harmonic transition-state theory on RPBE//rev-vdW-DF2 predicts that Al(CH<sub>3</sub>)<sub>3</sub>* → Al(CH<sub>3</sub>)<sub>2</sub>* + CH<sub>3</sub>* on Mo(110) precovered with 5.3 Cl atoms/nm² (cell cross-section 1.12 nm^2) (remark: an adsorbed state may be short-lived; the layer rearranges into a higher form than its reference, and a lower one may exist; may be too fast, as any rise to the separated fragments isn't counted; the reactant is unbound in this method, so this means little) has a log10 of the rate constant of the forward reaction in s⁻¹ at 200 °C of 13.0, a log10 of the rate constant of the forward reaction in s⁻¹ at 300 °C of 13.1 and a log10 of the rate constant of the forward reaction in s⁻¹ at 400 °C of 13.1. r2SCAN molecular dynamics predicts that the recoil ejection of F from the surface of fluorinated wurtzite ZnO(0001), with 5.6 bridging F per nm² (single recoil event of 5.553 eV, F knocked outward at 0° to the surface normal, starting 0.01 Å below the highest atom, 3 F-Zn bonds to the substrate, 1.08 nm² supercell at 0 K) (remark: the fragment may still share charge with the slab where its flight was stopped) has a magnetization integrated over the atomic spheres of the F at 7.32 fs of 0.00 μB, a magnetization integrated over the atomic spheres of the F at 15.45 fs of 0.00 μB, a magnetization integrated over the atomic spheres of the F at 23.26 fs of 0.00 μB, a magnetization integrated over the atomic spheres of the F at 34.26 fs of 0.00 μB and a magnetization integrated over the atomic spheres of the F at 46.98 fs of 0.34 μB. DD-RSH-CAM gives vanadium (V, which isn't a vacancy) on Ti's site in Pb2ZrTiO6 (space group R3m) (remark: this charge state isn't settled) a d<sub>NN</sub>(V–O) at q = -3 of 1.98 Å and a displacement of V from the lattice site in charge state -3 of 0.11 Å. RPBE predicts that diffusion of silicon along a Σ7 (321)[-111] symmetrical tilt grain boundary in face-centered cubic rhodium (remark: the same calculation in r2SCAN missed its lab check) has an energy of the segregated solute minus that at its most stable site in bulk Rh of -0.84 eV. r2SCAN+rVV10//rev-vdW-DF2 gives H* on Si-terminated Mo<sub>3</sub>Si(110) with I preadsorbed at a coverage of 5.9 nm⁻² (cell cross-section 1.35 nm^2) (remark: the same calculation in rev-vdW-DF2 missed its lab check on clean surfaces) a formation energy w.r.t. H<sub>2</sub> gas of -0.08 eV and a coverage-induced change in adsorption energy from the clean surface (positive if weaker) of 0.06 eV. DD-PBE0 on HSE06 geometries gives a defect pair of La incorporated on the Al sublattice and La incorporated on the Al sublattice in corundum (aluminum(III) oxide) (charge -1, spin 1/2, about C1 symmetry, nucleus: Al with 6 O at 1.80 to 2.06 Å, 3.39 Å from the atom with the most spin) an aluminum-27 nuclear quadrupole coupling eQV_zz/h of -11.7 MHz and a net spin within the atom's Voronoi cell of 0.006 electrons. DFT (r2SCAN) gives Nb diffusion along the Σ7 (21-30)[0001] symmetric tilt grain boundary in hcp Ru (remark: this method missed its lab check) an activation enthalpy of diffusion in the [4-510] direction, including any defect formation enthalpy of 4.19 eV. DFT (r2SCAN) predicts that an O atom (of a hydroxyl; neighbours Zn at 1.93 Å (which has 4 O), Zn at 1.94 Å (4 O); H at 0.980 Å; 0.98 Å from the defect) at interstitial H (charge -1; as a hydroxyl; nearest metals Zn at 2.5 Å, Zn at 2.6 Å, Zn at 2.7 Å, In at 2.9 Å and Zn at 3.2 Å) in amorphous In-Zn oxide (In:Zn = 1:1) (remark: not checked against measurements; a learned potential made the glass; it may ionize in a larger cell; metals trap two of the electrons, and in HSE06 such forms are almost never as stable as charge +1; without the cell's charged background, about 0.2 eV higher per unit of positive charge; with the core hole its sign may differ) has an initial-state O 1s core-level binding energy shift relative to the O average in the defect-free film of 0.23 eV and an initial-state O 1s core-level shift (CLS) from the same atom's binding energy in the pristine structure of -0.27 eV. rev-vdW-DF2 gives atomic phosphorus incorporated interstitially just below the (100)-oriented Cu surface (1.7 P atoms/nm², lowest-energy site 2.15–4.3 Å below the surface) a height of P relative to the top atomic plane of the clean surface of -3.89 Å, a shortest P–Cu distance of 2.09 Å and a Bader charge on P of -0.30 e. ωB97M-V//ωB97X-D3(BJ) predicts that the gas-phase dissociative electron attachment e⁻ + Cu(acac)(py) → Cu(py) + acac⁻ (acac: acetylacetonato, py: pyridine) (remark: not checked against measurements) has a thermochemical threshold E<sub>th</sub>(0 K) of 1.42 eV. DFT (r2SCAN) gives migration of the O interstitial in niobium disilicide (NbSi<sub>2</sub>) (space group P6<sub>2</sub>22) (at the highest-energy saddle point for 3D diffusion, O coordinated by 2 Si and 1 Nb) a Bader charge on O of -1.69 e and a QTAIM atomic basin volume of O of 9.5 Å^3. PBEsol on HSE06 geometries gives a defect pair of F incorporated on the O sublattice and S incorporated on the O sublattice in α-quartz silicon(IV) oxide (space group P3<sub>2</sub>21) (charge 0, spin 1/2, about C1 symmetry, nucleus: Si with 2 O at 1.62 to 1.64 Å and 1 S at 2.11 Å, with the most spin) (remark: this charge is never the stable one) a net spin within the atom's Voronoi cell of 0.562 electrons. DFT (r2SCAN) predicts that Cd on In's site next to interstitial H in zinc-blende InP (space group F-43m) (charge 0, C3v symmetry, local vibrational mode: the highest of 3 found about its light atoms, mainly a stretch of P-H) has a harmonic vibrational frequency of 2403 cm-1, a harmonic mode frequency ω (64-site supercell, Brillouin zone sampled at one point) of 2419 cm-1 and a harmonic vibrational frequency of the deuterated defect (H → D) of 1723 cm-1. DFT (r2SCAN) predicts that a defect pair of B incorporated on the Si sublattice and F incorporated on the O sublattice in hafnon (hafnium(IV) silicate) (ground-state configuration in each charge state) (remark: the pair may not be bound; not checked against measurements) has a lowest principal value of the elastic dipole tensor for q = -2, E<sub>F</sub> = E<sub>VBM</sub> (positive = expansive) of -2.5 eV, an elastic dipole tensor, middle principal component, q = -2, E<sub>F</sub> at VBM, positive if the defect expands the lattice of 0.6 eV and a P<sub>max</sub>(q = -2, E<sub>F</sub> = E<sub>VBM</sub>), largest eigenvalue of the elastic dipole tensor (positive = expansion) of 7.4 eV. hybrid DFT (HSE06) gives interstitial Ag in monoclinic hafnium(IV) oxide (space group P2<sub>1</sub>/c) (charge 0, spin 1/2, about C1 symmetry, nucleus: Ag with 3 O at 2.13 to 2.32 Å and 4 Hf at 2.57 to 2.83 Å, part of the defect and with the most spin) (remark: this charge is never the stable one) a net spin within the atom's Voronoi cell of 0.222 electrons, a s-orbital spin population in the atom's PAW sphere of 0.073 electrons, a N<sub>p</sub>↑ − N<sub>p</sub>↓ in the atom's PAW sphere of 0.016 electrons, a d-orbital spin population in the atom's PAW sphere of -0.010 electrons and a f-projected spin magnetization within the atom's PAW sphere of 0.001 electrons. harmonic transition-state theory on RPBE//rev-vdW-DF2 predicts that the reaction dmap* → CH3N(CH3)CH2C(CH3)O* + H* on Ni/Si-terminated NiSi(111) precovered with 10.4 O per nm² (1.16 nm² cell, dmap: 1-dimethylamino-2-propoxide) (remark: the surface itself rearranges; the layer rearranges into a lower form than its reference; the layer has a lower arrangement that the search missed; counts from the reactant's rearranged layer; the search may have missed a lower arrangement of the layer; may include a further rebuilding of the surface) has a log10 of the rate constant of the forward reaction in s⁻¹ at 200 °C of -5.1, a log10 of the rate constant of the forward reaction in s⁻¹ at 300 °C of -1.9 and a log10 of the rate constant of the forward reaction in s⁻¹ at 400 °C of 0.4. ωB97X-D3(BJ) gives gaseous VCl3(OSiMe3)⁻ (triplet, anion of: trichloro(trimethylsiloxo)vanadium) a Hirshfeld spin population on the trimethylsiloxo ligand of 0.05. ωB97M-V/C-PCM//B3LYP-D4 gives the aqueous cleavage of the Si-C bond of Si(OH)3-CH3 (a cluster model of a low-k organosilicate) by water (6 further explicit waters, in pure water, dissociative path) (remark: this method missed its lab check) an activation free energy at 25 °C (largest rise from the reactants or any earlier minimum) of 201.1 kJ/mol and a log10 of the per-bond transition state theory rate in s⁻¹ at 25 °C in pure H2O of -22.4. r2SCAN+rVV10 gives tetragonal P42/nmc HfO<sub>2</sub> with Ba and Mo substituting 3.12% and 3.12% of the cations, respectively (0 GPa, Hf<sub>30</sub>BaMoO<sub>64</sub> quasirandom supercell, single configuration) a mean Ba charge state from Bader partitioning, positive for electron loss of 1.53 e, a mean Hf charge state from Bader partitioning, positive for electron loss of 2.73 e, a mean Mo charge state from Bader partitioning, positive for electron loss of 2.80 e and a mean O charge state from Bader partitioning, positive for electron loss of -1.35 e. HSE06 on r2SCAN+rVV10 geometries gives a free-standing (101) film of 6 cation layers cut from polar orthorhombic (Pca21) Hf0.5Zr0.5O2 (polar axis c, Hf and Zr in alternate planes, with 1 × (OH⁻ added on the positive face and H⁺ added on the negative face) per 37 Å² cell) (remark: not checked against measurements; the bare film is only metastable) a H<sub>2</sub>O adsorption energy per pair of charges placed on the faces, relative to the clean slab (negative if exothermic) of -2.330 eV. TASK gives a near-interface H_i at the GaN(0001)/HfO<sub>2</sub> interface (HfO<sub>2</sub> on N-face GaN(000-1), interface 2, 0.1 Å deep in the GaN, 1 N neighbours for q = +1, 3 Hf for q = -1) (remark: one site in one model; includes a wider rearrangement of the stack; not converged with the cell's size; the same calculation in HSE06 missed its lab check) an E<sub>t</sub> − E<sub>v</sub> (+1/-1), GaN of 2.28 eV. one-shot HSE06 on r2SCAN+rVV10 orbitals and geometries gives a freestanding rutile-type TiO<sub>2</sub> (P42/mnm) nanosheet with (110) faces and a thickness of 6 cation layers (2×1 cell, bare, 2 Nd on Ti sites and 1 O vacancy per 38 Å² cell, dopants in the middle layers) (remark: not checked against measurements) a solution energy (taking up hexagonal Nd2O3 and giving off rutile TiO2) of 0.430 eV per Nd. harmonic transition-state theory on r2SCAN+rVV10//rev-vdW-DF2 predicts that the reaction Ir(MeCp)(chd)* + O* → Ir(cyclo[CH2CHCHCHCHCH])(MeCp)* + OH* on Ir(100) (chd: 1,3-cyclohexadiene) (remark: the same calculation in rev-vdW-DF2 missed its lab check on barriers; a bond is so stretched that an adsorbate may be little more than its pieces; an adsorbate's ring lies on the surface, and has nearly left its metal; DFT didn't follow the whole path) has a log10 of the reverse rate coefficient in s⁻¹ per surface site at 300 °C, for unit coverages of the reacting species of -4.5. r2SCAN+rVV10 predicts that one H2O molecule in amorphous-phase GeSe<sub>2</sub> (remark: not checked against measurements; a learned potential made the glass) has a binding energy at the deepest site in the host (free gas as zero, negative if bound, median across 5 cells) of -0.56 eV and a zero-point-corrected solution energy at the lowest-energy site (gas-phase reference, negative when bound, median over 5 cells) of -0.48 eV.